First-principles data

clean Cu(111), surface Cu atom (bonded to 9 Cu, and to Co of the adsorbate; level with the adsorbate-free surface's top heavy atom; one of 2 alike) beside the adsorbed product of the step CoCp(CO)2 → Co(C5H5)(CO)* + CO*, coverage 1.14 per nm² / r²SCAN ΔSCF on r²SCAN+rVV10 geometries (remark: its lab check passed, but had no case like this; not fully relaxed in its magnetic state; the product may have lower forms) / core-level Cu 2p3/2 binding energy (from the Fermi level, calibrated to one measured line) 932.56 eV / core-level Cu 2p3/2 binding-energy shift (relative to the substrate's own line) -0.25 eV / initial-state part of the Cu 2p3/2 shift (relative to the substrate's own line) -0.26 eV / final-state (screening) part of the Cu 2p3/2 shift (relative to the substrate's own line) 0.01 eV